Within DFT-HSE06, Sc2O3 (R-3c) is found to have a calculated E$_g$ of 6.03 eV. In experiments on Sc2O3 (Ia-3), the band gap is 5.7 eV.

Within DFT-r2SCAN, ZrNbRu$_2$Si$_2$ (Pm) (at 6 GPa) is found to have a lattice parameter a of 6.503 Å, a b lattice parameter of 3.717 Å, a lattice constant c of 11.10 Å, a calculated density of 8.218 g cm⁻³, a ⟨d$_{NN}$⟩ of 2.518 Å and a smallest first-neighbour distance of niobium of 2.640 Å.

Within PET-OMat-S (machine-learned potential), MgTe$_3$ (P$\bar{4}$2$_1$m) (remark: without LO-TO splitting) is found to have an ω$_{max}$(Γ) of 224 cm^-1.

lanthanum digermanide (P6/mmm) was studied in DFT (LDA) (remark: without LO-TO splitting), where its ω$_{max}$(Γ) equals 191 cm^-1.

Within r2SCAN+D3(BJ)+SOC, aluminum antimonide (Cmcm) (+1.5% uniaxial strain along [010]) (remark: doubtful: it relaxed to a cell whose proportions differ from the given one's by over 8%) is found to have a density of electronic states g(E) within roughly 0.2 eV on either side of the Fermi level of 0.383 states/eV per atom, an E$_{strain}$ of 0.293 meV per atom and a σ$_{uniaxial}$ (tensile > 0) of 0.450 GPa.

Ta$_2$Ru$_3$Co$_3$ (Pmmm) (+4.5% shear strain between [010] and [100]) was studied in DFT-PBE, where its density of electronic states g(E) within roughly 0.2 eV on either side of the Fermi level equals 1.096 states/eV per atom, its E$_{strain}$ equals 14.65 meV per atom and its σ$_{shear}$ equals 7.762 GPa.

Within DFT-PBEsol, Co$_3$GeSnS$_2$ (R$\bar{3}$m) (-1.5% biaxial strain in the (0001) plane) is found to have a density of electronic states g(E) within roughly 0.2 eV on either side of the Fermi level of 0.632 states/eV per atom, a maximum local spin moment of 0.000 μ_B, an E$_{strain}$ of 4.661 meV per atom and a mean in-plane normal stress in the tension-positive convention of -3.587 GPa.

Within optB86b-vdW, SiGe (Imm2) is found to have an E$_f$ of 0.02 eV/atom.

Within DFT-r2SCAN, PbHgTe2 (P3m1) is found to have a lattice parameter a of 4.624 Å, a lattice constant c of 8.908 Å, a calculated density of 6.675 g cm⁻³ and a ⟨d$_{NN}$⟩ of 2.919 Å.

Within DFT-PBE, a sheet of Sn2Se3Te is found to have a ⟨d$_{NN}$⟩ of 2.784 Å, a thickness d from the bottommost to the topmost atom of 3.433 Å, a lattice parameter a of 3.931 Å, a b lattice parameter of 6.824 Å and an average distance from the Sn site to its 6 nearest neighbors of 2.805 Å.

Pd$_2$Au (Cmcm) (at 2 GPa) was studied in PET-OMat-S (machine-learned potential), where its cell volume per atom equals 15.9 A^3/atom.

Within SevenNet-l3i5 (machine-learned potential), Cd$_2$TiO$_4$ (Pbam) is found to have a K$_0$ of 146 GPa.